First-principles data

bare (0001) surface of α-Al₂O₃, surface Al atom (bonded to 3 O and H; 0.4 Å above the adsorbate-free surface's top heavy atom) beside intact adsorbed SiHCl3, coverage 0.73 × 10¹⁴ cm⁻²
functional: r²SCAN on r²SCAN+rVV10 geometries
remark: at best metastable, as a reacted form is lower; a bond of the surface opens
Bader charge of Al (ground state): 2.45 e
Bader charge of Al (with the core hole, counting its charge): 2.83 e